Task: estimate the DFT (r2SCAN) result for monoclinic N5NbTa3 (Cm).
Answer: formation energy from the elements -1.29 eV per atom

Q: What does DFT (LDA) give for CrSb3Se4S4 (C2/m) (remark: doubtful: it includes the strain energy of another functional's geometry)?
A: The formation energy from the elements is -0.30 eV per atom.

Q: What does WC give for L12 AuCu3 (remark: doubtful: it includes the strain energy of another functional's geometry)?
A: The formation energy from the elements is -0.04 eV per atom.
As measured, it has a formation enthalpy of -26.8 kJ/mol (L12).

Task: estimate the DFT (r2SCAN) result for RuCo2NiPtAl5 (Amm2).
Answer: formation energy from the elements -0.69 eV per atom